We ran a mean-field microkinetic model on r²SCAN+rVV10//rev-vdW-DF2 (worse than guessing on published processes) on thermal ALD of CoSi2 on Si-terminated CoSi2(111) from Co(EtCp)2, then SiH4 (doses: 10 Pa for 2 s then 100 Pa for 10 s, with 5 s purges) (remark: this model missed its lab check; growth from the precursor alone may be false; the model has no sink for the precursor's carbon, so any that stays limits growth; no growth of CoSi2, with solid SiC favoured; that may be false, as this functional puts deposition too far uphill) and found that its net Co growth per cycle (400 °C) is 0.00 atoms/nm² and its net Si growth per cycle (400 °C) is 0.00 atoms/nm². We ran a mean-field microkinetic model on RPBE//rev-vdW-DF2 (worse than guessing on published processes) on thermal CoSi ALD (Co(iPr-dad)2 → SiH₂Cl₂) on the (100) face of CoSi terminated by both Co and Si (doses: 10 Pa for 2 s then 100 Pa for 10 s, with 5 s purges, iPr-dad: 1,4-diisopropyl-1,4-diazabutadiene) (remark: this model missed its lab check; growth from the precursor alone may be false; the model has no sink for the precursor's carbon, so any that stays limits growth; some by-products' volatility is assumed; no growth of CoSi; that may be false, as this functional puts deposition too far uphill) and found that its net Co growth per cycle (100 °C) is 0.00 atoms/nm², its net Si growth per cycle (100 °C) is 0.00 atoms/nm², its net Co growth per cycle (200 °C) is 0.00 atoms/nm², its net Si growth per cycle (200 °C) is 0.00 atoms/nm², its net Co growth per cycle (300 °C) is 0.00 atoms/nm² and its net Si growth per cycle (300 °C) is 0.00 atoms/nm².